rev-vdW-DF2 run on Pt2ZnSn in F-43m, at 16 GPa finished: volume = 15.7 Å³/atom
PBE run on CdInAlO4 in R3m, uniaxially strained by +1% along [0001] (remark: doubtful: the differences between the cells may be largely numerical noise or rounding) finished: mean electron effective mass = 0.21 m_e
GFN1-xTB (tight binding) run on SnSi9C2 in Cm, uniaxially strained by -2% along [010] finished: volume = 18.2 Å³/atom
PBEsol run on SnSc2Se4 in I-4m2 (remark: doubtful: the gap is so narrow that the bands may be crossed or inverted) finished: calculated smallest direct gap = 0.837 eV